First-principles data

When Th2Fe9Si in P3m1 is calculated with r²SCAN, the modulus of elasticity in shear is 67 GPa and the elastic modulus (E) is 170 GPa. We ran r2SCAN+U on DyCrWO6 in Pna21 and found that its modulus of elasticity in shear is 101 GPa and its elastic modulus (E) is 257 GPa.